DFT results

In2 N5 Sc2 Y1 (space group Immm) by SevenNet-0 (machine-learned potential) -> heat of formation -1.04 eV/atom
SnSiS2Se2 (space group Pm), sheet, 1 layer by revPBE+D3(BJ) (remark: doubtful: it includes the strain energy of another functional's geometry) -> heat of formation -0.35 eV/atom
Hf1 O8 Ti1 V2, two-dimensional (2D) nanosheet by DFT (PBEsol) -> heat of formation -2.60 eV/atom
AgCu2Sn (space group P-6m2) by rev-vdW-DF2 (remark: doubtful: it includes the strain energy of another functional's geometry) -> heat of formation 0.16 eV/atom